Simulation summary

| compound | symmetry | system | method | remark | surface energy [J/m2] |
|---|---|---|---|---|---|
| SrPdSb | P63/mmc | (11-20)-oriented surface, thickness t = 6.7 Å | BEEF-vdW | doubtful: it includes the strain energy of another functional's geometry | 0.9 |
| LaAuGaAl2 | Imm2 | (100)-oriented surface, thickness t = 6.5 Å | r2SCAN+SOC | - | 1.2 |
| KGeNO | Pca21 | (100)-oriented surface, thickness t = 14.4 Å | PET-OMat-S (machine-learned potential) | - | 0.8 |
| Cs3VO2S2 | Imm2 | (100)-oriented surface, thickness t = 13.0 Å | DFT-r2SCAN | doubtful: the cells may differ in a second way, such as a distortion that only some of them made, so their differences needn't come from the stated change | 0.0 |
| HfNbMn2 | Fm-3m | (110)-oriented surface, thickness t = 8.7 Å | DFT (LDA) | doubtful: it includes the strain energy of another functional's geometry | 2.8 |
| FrCdP | P4/nmm | (100)-oriented surface, thickness t = 11.2 Å | HSEsol+SOC | doubtful: it includes the strain energy of another functional's geometry | 0.4 |
| In4SbTe3 | I4/mmm | (100)-oriented surface, thickness t = 9.2 Å | DFT-PBEsol | - | 0.3 |
| Ti2Co3Si | P63/mmc | (10-10)-oriented surface, thickness t = 8.3 Å | MACE-MPA-0 (machine-learned potential) | - | 2.6 |
| KLiS | P4/nmm | (100) surface, 8.5 Å film | TM | doubtful: it includes the strain energy of another functional's geometry | 0.5 |
| NiCuAl2 | R3m | (11-20)-oriented surface, thickness t = 4.1 Å | SOGGA | doubtful: it includes the strain energy of another functional's geometry | 1.7 |
| Th2Al2C3 | Pnnm | (010)-oriented surface, thickness t = 5.8 Å | DFT-r2SCAN | - | 1.9 |
| Y4CoAg | C2/c | (100)-oriented surface, thickness t = 4.1 Å | DFT-PBEsol | - | 1.4 |
| B4 magnesium sulphide | - | (11-20)-oriented surface, thickness t = 6.0 Å | DFT-r2SCAN | - | 0.7 |
| orthorhombic lanthanum orthotantalate | - | (110)-oriented surface, thickness t = 11.4 Å | PET-OMAD-S (machine-learned potential) | - | 0.6 |
| Sc3ZnAl3Si2 | P-62m | (10-10)-oriented surface, thickness t = 11.6 Å | DFT-HSE06 | doubtful: it includes the strain energy of another functional's geometry | 1.3 |
| SrN (strontium mononitride) | C2/m | (001)-oriented surface, thickness t = 19.9 Å | DFT-HSE06 | doubtful: it includes the strain energy of another functional's geometry | 0.6 |